Computed values

According to strained cells' stresses (r2SCAN+rVV10), Ag2CdP8 (P21/c) (temperature: 300, bands: hse06, carriers: holes, doping: 19) has a longitudinal elastic constant supplied to AMSET of 113 GPa.
According to r2SCAN+rVV10, LuOBr (R-3m) has a D_calc of 7.65 g/cc, a ΔE vs. competing phases of -83 meV per atom and a cohesive energy of 6.17 eV atom⁻¹.
At the G0W0@r2SCAN, with spin-orbit coupling where it matters, averaged at 300 K, over all directions level, ilmenite-type ZnSiO₃ (R3̄, rhombohedral) shows a direction-averaged hole mass from G0W0 of 2.00 mₑ.
At the DFT-r2SCAN level, CdTe2 (Pa-3) shows a D_calc of 6.48 g/cc, a ΔE vs. competing phases of 66 meV per atom and a cohesive energy of 2.18 eV atom⁻¹.
At the r2SCAN+rVV10 level, Ag1 Al4 K2 Na1 S8 (P1̄, triclinic) shows a bulk modulus B0 of 44 GPa.
According to DFT-r2SCAN, Mg1 O6 Sb1 Sr2 (Fm3̄m, cubic) has a D_calc of 5.43 g/cc, a ΔE vs. competing phases of 38 meV per atom, a cohesive energy of 4.97 eV atom⁻¹ and a density of states at the Fermi energy of 0.40 per eV per atom.
At the DFT-r2SCAN level, Sr2ScGaO5 (Ima2) shows an electronic part of the relative permittivity at the r²SCAN level of 3.65.
According to DFT-PBEsol, Nb₂CH (P3̄m1, trigonal) has a D_calc of 7.83 g/cc, a ΔE vs. competing phases of 12 meV per atom and a density of states at the Fermi energy of 0.26 per eV per atom.
According to DFT-r2SCAN, Mo1 N1 Tc6 (R3̄, rhombohedral) has a magnetic moment of 0.00 μB per atom.
According to r2SCAN+rVV10, cubic perovskite BaMoO3 (Pm-3m) has a magnetic moment of 0.00 μB per atom.
At the perturbation theory (r2SCAN) level, Ba1 Bi1 Cs1 O7 U1 (Imma, orthorhombic) (temperature: 900, bands: hse06, carriers: electrons, doping: 19) shows an ε∞ (AMSET input) of 4.7.
According to DFT-HSE06, As1 Ba1 Ge1 Sb1 Sn1 (Pmm2, orthorhombic) has a formation energy from the elements of -0.51 eV atom⁻¹.